Simulation summary

MgHgIn4S8 (#216) was studied in HSE06, where its computed smallest direct gap equals 2.079 eV.